Crystal; Symmetry; System; Functional; Remark; Result
Sc6Bi2SbTe3; C2/m; -1.5% biaxial strain in the (001) plane; PET-MAD-S 1.6 (machine-learned potential); -; "energy relative to the unstrained cell 3.358 meV/atom; mean in-plane stress, positive in tension -1.382 GPa"
VPt3 intermetallic; Pm-3m; +1% biaxial strain in the (001) plane; MEAM (force field); -; "energy relative to the unstrained cell 2.377 meV/atom; mean in-plane stress, positive in tension 2.846 GPa"
51R-silicon carbide; -; +2.4% uniaxial strain along [0001]; MACE-MPA-0+D3(BJ) (machine-learned potential); -; "energy relative to the unstrained cell 9.890 meV/atom; uniaxial stress, positive in tension 12.52 GPa"
Cd2Zn3S2Te3; R3m; -1% biaxial strain in the (0001) plane; Stillinger-Weber (force field); -; "energy relative to the unstrained cell 2.184 meV/atom; mean in-plane stress, positive in tension -1.352 GPa"
Pb3CdSnTe5; R3m; +0.8% biaxial strain in the (0001) plane; PET-OMAD-S (machine-learned potential); -; "energy relative to the unstrained cell 0.598 meV/atom; mean in-plane stress, positive in tension 0.381 GPa"
beta-molybdenum disilicide; P6222; +3% uniaxial strain along [0001]; SOGGA11; -; "energy relative to the unstrained cell 10.30 meV/atom; uniaxial stress, positive in tension 7.872 GPa"
Ti5Ta intermetallic; P-62m; +2.4% uniaxial strain along [0001], other dimensions held; EAM (force field); -; "energy relative to the unstrained cell 6.460 meV/atom; uniaxial stress, positive in tension 4.657 GPa"
Sr3TiFe2O9 (strontium titanium iron oxide); P4/mmm; +1.6% uniaxial strain along [110]; PET-OMat-S (machine-learned potential); -; "energy relative to the unstrained cell 2.160 meV/atom; uniaxial stress, positive in tension 3.533 GPa"
WZ indium arsenide; -; +3% uniaxial strain along [0001]; PBE0; doubtful: the result may have an error that comes from the set-up or the analysis; "energy relative to the unstrained cell 6.555 meV/atom; uniaxial stress, positive in tension 3.416 GPa"
Cd3HgS4 (cadmium mercury sulfide); R3m; +3% biaxial strain in the (11-20) plane, other dimensions held; DFT (r2SCAN); doubtful: two programs disagree under PBEsol; energy relative to the unstrained cell 17.13 meV/atom
CsNaBr2; P4/nmm; +1.5% biaxial strain in the (001) plane, other dimensions held; DFT (PBEsol); -; "energy relative to the unstrained cell 1.673 meV/atom; mean in-plane stress, positive in tension 0.483 GPa"
indium monotelluride (InTe); Fm-3m; -1% uniaxial strain along [110]; PET-MAD-S 1.6 (machine-learned potential); -; "energy relative to the unstrained cell 0.343 meV/atom; uniaxial stress, positive in tension -0.363 GPa"
ScTi2Cr3 intermetallic; P4/mmm; +1.2% biaxial strain in the (001) plane; SevenNet-l3i5 (machine-learned potential); -; "energy relative to the unstrained cell 2.352 meV/atom; mean in-plane stress, positive in tension 2.076 GPa"
W2Mo2S5Te3; P3m1; -0.8% uniaxial strain along [11-20]; BEEF-vdW; -; "energy relative to the unstrained cell 0.779 meV/atom; uniaxial stress, positive in tension -1.345 GPa"
Nb6Cr2Sn; Imm2; +1.5% biaxial strain in the (001) plane; PET-MAD-S 1.6 (machine-learned potential); -; "energy relative to the unstrained cell 5.090 meV/atom; mean in-plane stress, positive in tension 3.096 GPa"
CaZrNb2O8 (calcium zirconium niobium oxide); I-4m2; +3% shear strain between [110] and [001]; PET-OMAD-S (machine-learned potential); -; "energy relative to the unstrained cell 0.680 meV/atom; shear stress 0.593 GPa"